Computed values

## strontium lanthanum silver phosphide SrLaAg2P2 (space group No. 164)
DFT-r2SCAN results
formation energy per atom: -0.9 eV/atom

## Li2AlRhO4 (space group P2/m)
DFT-HSE06 results
bulk elastic modulus: 149 GPa

## magnesium cadmium zinc sulfide MgCdZn2S4 (space group No. 160), uniaxial [11-20] strain of -3.6%
DFT-r2SCAN results
calculated E_g: 2.0 eV

## CaAg2La (space group Fm-3m)
PET-OMAD-S (machine-learned potential) results
formation energy per atom: -0.3 eV/atom

## Ba2ZrGeO6 (space group No. 225)
DFT-r2SCAN results
bulk elastic modulus: 175 GPa

## VGa3 intermetallic (space group No. 139)
SevenNet-0 (machine-learned potential) results
mean atomic volume: 15 A^3/atom

## potassium tantalum bismuth oxide K3Ta2BiO9 (space group No. 164), +2.25% equibiaxial strain in (0001)
DFT-r2SCAN results
softest optical mode frequency at q = 0 (negative if unstable): 108.5 cm-1

## TlInRuH6 (space group P312)
DFT-HSE06 results
mean atomic volume: 13 A^3/atom

## yttrium molybdenum nitride YMoN3 (space group No. 40), +1.5% equibiaxial strain in (010)
DFT-PBEsol results
remark: doubtful
static dielectric constant κ: 30

## Cd4S3Se (space group No. 8)
DFT-PBEsol results
calculated minimum vertical band gap: 0.794 eV

## Cd3HgSTe3 (space group No. 6)
PET-OMat-S (machine-learned potential) results
mean atomic volume: 34 A^3/atom

## cobalt nickel vanadium silicide CoNiVSi3 (space group No. 24)
DFT-HSE06 results
formation energy per atom: -0.4 eV/atom

## strontium calcium bismuth oxide SrCaBi4O8 (space group No. 8)
LAK results
remark: doubtful: it includes the strain energy of another functional's geometry
formation energy per atom: -1.9 eV/atom

## lithium niobium oxide LiNbO2 (space group No. 194), uniaxial [11-20] strain of -1%
AM05 results
calculated minimum vertical band gap: 1.556 eV

## Sr6GeO8 (space group No. 225)
DFT-PBEsol results
mean atomic volume: 16 A^3/atom

## rubidium sodium lithium sulfide RbNaLi2S2 (space group No. 99)
HSE06+BSE results
n at 589 nm including e–h interaction: 2.235